First-principles data

* Cd₂Zn₂HgSTe₄ in P1, P1 order with 56% unlike pairs: HSE06 hybrid DFT energy per atom referenced to the C2 atomic arrangement 3.631 meV/atom